4H-SiC (P63mc), Au on Si's site, 4H polytype, hexagonal (h) Si site, neutral, 3 unpaired electrons, 1e20 defects/cm³, averaged over directions by PBEsol (partly with r2SCAN force constants) + T-matrix and Boltzmann transport (remark: the same calculation in r2SCAN missed its lab check; leaves out scattering by the defect's spin or reorientation; from a small supercell, whose images affect the defect strongly) -> lattice contribution to thermal conductivity at 300 K including boundary scattering with Lb = 20 nm 25.0 W/(m K), lattice contribution to thermal conductivity at 300 K including boundary scattering with Lb = 100 nm 53.9 W/(m K), lattice contribution to thermal conductivity at 300 K including boundary scattering with Lb = 1000 nm 85.1 W/(m K)